Calculated properties

[PBEsol] AlN in the wurtzite structure with 25% Mg and 25% Zr cation substitution and with doped and dopant-free cation planes alternating along c, stress-free, Al24Mg12Zr12N48 cell: κ_⊥ (static, perpendicular to c, fixed strain) = 11.17, c-axis static dielectric constant, strain-clamped = 13.69
[r²SCAN+rVV10] wurtzite Zn0.67Mg0.33O doped with Si (4.17% of cation sites), charge-compensated by cation vacancies (4.17% of cation sites), stress-free, one quasi-random Zn28Mg16Si2O48 cell (remark: not checked against measurements): κ_⊥ (static, perpendicular to c, fixed strain) = 7.46, c-axis static dielectric constant, strain-clamped = 8.56
[r2SCAN] wurtzite-type AlN with beryllium substituted on 4.17% and titanium on 4.17% of the cation sites, stress-free, one quasi-random Al44Be2Ti2N48 cell: κ_⊥ (static, perpendicular to c, fixed strain) = 8.29, c-axis static dielectric constant, strain-clamped = 10.01
[r²SCAN+rVV10] w-Zn0.67Mg0.33O with 8.33% S on the anion sublattice, stress-free, one quasi-random Zn32Mg16O44S4 cell (remark: not checked against measurements): κ_⊥ (static, perpendicular to c, fixed strain) = 7.56, c-axis static dielectric constant, strain-clamped = 8.62
[PBEsol] lutetium-doped wurtzite GaN (33.3% of cation sites), (0001) film at +2% biaxial strain, one quasi-random Ga32Lu16N48 cell (remark: not checked against measurements): κ_⊥ (static, perpendicular to c, fixed strain) = 11.60, c-axis static dielectric constant, strain-clamped = 15.33
[r2SCAN] wurtzite-type ZnO with sodium substituted on 8.33% and scandium on 8.33% of the cation sites, stress-free, one quasi-random Zn40Na4Sc4O48 cell (remark: not checked against measurements): κ_⊥ (static, perpendicular to c, fixed strain) = 8.68, c-axis static dielectric constant, strain-clamped = 10.34
[PBEsol] calcium-doped wurtzite ZnS (25% of cation sites), stress-free, one quasi-random Zn36Ca12S48 cell (remark: not checked against measurements): κ_⊥ (static, perpendicular to c, fixed strain) = 9.55, c-axis static dielectric constant, strain-clamped = 11.01, high-frequency dielectric constant perpendicular to the c axis = 5.59, optical dielectric constant along the c-axis = 5.72
[HSE06] wurtzite-type GaN with beryllium substituted on 4.17% and silicon on 4.17% of the cation sites, stress-free, one quasi-random Ga44Be2Si2N48 cell (remark: not checked against measurements): κ_⊥ (static, perpendicular to c, fixed strain) = 9.35, c-axis static dielectric constant, strain-clamped = 10.38